| formula | symmetry | theory | transverse speed of sound in a polycrystal [km/s] | elastic Debye temperature [K] |
|---|---|---|---|---|
| tetragonal CuAgAl2Te4 (copper silver aluminum telluride) | I-4 | PET-OMAD-S (machine-learned potential) | 1.886 | 206.4 |